Calculated properties

reaction Rh(C2H4)2Cp(g) + 5/2 CH3CH(CH3)OH(g) → Rh(s) + 5/2 CH3C(CH3)O(g) + 9/2 C2H4(g)
functional: RPBE//rev-vdW-DF2
remark: this method missed its lab check, putting depositions too far uphill
electronic reaction energy: 1.03 eV
reaction free energy with each gas at 1 bar (200 °C): -2.25 eV
reaction free energy with each gas at 1 bar (300 °C): -2.86 eV
reaction free energy with each gas at 1 bar (400 °C): -3.47 eV